Calculated properties

Ca2BiAs (space group P4/mmm), (110) surface, 10.0 Å film | r²SCAN+SOC | surface energy: 0.5 J m-2
Rh2O3(II)-type Al2O3, Hg_{Al} center, 1 in 16 | DD-r²SCANH | theoretical largest energy gap near the Fermi level: 4.582 eV | theoretical HOMO-LUMO energy gap ΔE_HL: 2.765 eV | total magnetization of the cell: 1 μ_B | maximum spin magnetic moment on a single atom: 0.276 μ_B; vs lab value: undoped Al2O3 (α, R-3c): band gap = 8.8 eV (300 K)
Ba3ZrRu2O9 (space group P63/mmc, #194), Cl_{O} center (next to 2 Ru), 1 in 18 | GGA-PBEsol | D(E) averaged from about 0.4 eV below to about 0.4 eV above E_F: 0.460 states/eV per atom
MgCu2SiS2Se2 (space group C2), As substituting for S, 1 in 8 | HSE (remark: doubtful: it includes the strain energy of another functional's geometry) | substitution energy: 2.2 eV
ordered Zn0.2Hg0.8Se0.4Te0.6 (space group Cm, #8) | r²SCAN | average distance from Zn to its 4 nearest neighbors: 2.562 Å | average distance from Hg to its 4 nearest neighbors: 2.787 Å
Ba2V3O9 (space group P21, #4), Hf_{V} center (site 3 of 3), 1 in 6 | GGA-PBEsol | total magnetization of the cell: 1 μ_B
Pt3PdNi7 (space group P1, #1) | DFT-LDA | D(E) averaged from about 0.4 eV below to about 0.4 eV above E_F: 1.597 states/eV per atom | spin polarization ratio near the Fermi energy: -46.73 % | maximum spin magnetic moment on a single atom: 0.675 μ_B
KOsOBr4, Na_{K} center in a sheet, 1 in 4 | r²SCAN (remark: doubtful: the cells may be in different spin or electronic states, so their differences needn't come from the stated change) | total magnetization of the cell: 2.764 μ_B
K2TlInO4 (space group P2/m, #10), Ga_{Tl} center, 1 in 6 | r²SCAN+D3(BJ)-ATM | substitution energy: -2.5 eV
BeCN2 (space group I-4m2, #119), (100) surface, 11.8 Å film | DFT-LDA | CBM depth below vacuum: 2.4 eV
K4BaU3O12 (space group Im-3m, #229), Nb_{U} center, 1 in 6 | TASK | total magnetization of the cell: 1 μ_B | maximum spin magnetic moment on a single atom: 0.175 μ_B
ZnSnPSb (space group Cc, #9), (010) surface, 4.2 Å film | HSE | CBM depth below vacuum: 4.1 eV
InAl3P3As (space group Pm) | HSE | ρ_calc: 3.394 g/cm³ | mean NN distance: 2.395 Å | a: 6.524 Å | b-axis length: 3.967 Å | c-axis length: 6.874 Å | conventional unit cell angle β: 90.03 degrees
Rb, (001) film, about 11 Å thick, with Cs for the outermost Rb | HSE (remark: doubtful: this k-mesh is coarse for a metal) | work function Φ: 2.0 eV
InGa2Al3Sb6 (space group Pm, #6), Tl_{Ga} center (site 1 of 2), 1 in 8 | GGA-PBEsol | substitution energy: 0.7 eV
TiPdNiSn (space group F-43m) | r²SCAN | a: 6.261 Å
Sc2NiAs (space group Amm2, #38), (010) surface, 3.7 Å film | HSE (remark: doubtful: it includes the strain energy of another functional's geometry) | surface energy: 1.6 J m-2
Sr2Au4AgZn3 (space group C222, #21), Co_{Zn} center (5-fold site), 1 in 9 | r²SCAN (remark: doubtful) | substitution energy: 1.3 eV
KAuC2 (space group P4/mmm), (110) surface, 6.0 Å film | BEEF-vdW | VBM depth below vacuum: 5.3 eV
CdZn4Se4Te (space group C2) | r²SCAN (remark: doubtful) | direction-averaged hole mass m_h (harmonic mean): 0.557 mₑ
HfCoPt2 (space group P4/mmm, #123), Au_{Pt} center, 12.5% Au | GGA-PBEsol | a: 3.868 Å | c-axis length: 3.941 Å | average bond length at the dopant site (12 nearest neighbors): 2.769 Å | ΔV/V (per-atom volumes): 0.712 %
Lu2O2Se (space group P63/mmc, #194) | r²SCAN | cell volume per atom: 16 Å3/atom
BaGa3Al, (100)-oriented slab, about 11 Å thick, with Mg for the outermost Al | GGA-PBEsol (remark: doubtful) | D(E) averaged from about 0.2 eV below to about 0.2 eV above E_F: 0.466 states/eV per atom
Ca2MgV2O8 (space group R-3m) | r²SCAN | enthalpy of formation: -2.9 eV/atom
Sc2ZnVO6 (space group P1, #1), v_{Sc} (q = 0) center (site 1 of 2), 30-atom cell, from the pure elements | r²SCAN | E_f: 7.5 eV
V3Mo2Ru (space group P4/mmm, #123), (101) surface, 11.4 Å film | r²SCAN | D(E) averaged from about 0.2 eV below to about 0.2 eV above E_F: 0.751 states/eV per atom
MnPt4Ni5 (space group P4/m, #83), (101) surface, 9.2 Å film | GGA-PBEsol | work function Φ: 5.0 eV
ordered Mg2PtIn0.5Al0.5 (space group P-6m2, #187), Cd_{In} center, 1 in 4 | TM (remark: doubtful: it includes the strain energy of another functional's geometry) | substitution energy: 0.6 eV
TaWV2S8 (space group P-6m2, #187), S_{V} (q = 0) center, 36-atom cell, from the pure elements | optPBE-vdW (remark: doubtful: it includes the strain energy of another functional's geometry) | E_f: 4.9 eV
Cu2HgSiSe4 (space group I-42m, #121), Si_{Cu} (q = 0) center, 32-atom cell | r²SCAN | theoretical largest energy gap near the Fermi level: 0.326 eV | theoretical HOMO-LUMO energy gap ΔE_HL: 0.000 eV
SiSSe (space group P21/c, #14) | HSE06+D3 | a: 6.776 Å | b-axis length: 7.855 Å | c-axis length: 6.185 Å | ρ_calc: 2.935 g/cm³ | mean NN distance: 2.175 Å | conventional unit cell angle β: 107.0 degrees; vs lab value: SiSSe (phase not stated): density = 2.67 g/cm³ (orthorhombic, shock-synthesised, X-ray density)
Cu4In3Sn (space group Pmm2, #25), In_{Sn} (q = 0) center, 32-atom cell, from the pure elements | AM05 (remark: doubtful: it includes the strain energy of another functional's geometry) | E_f: 0.1 eV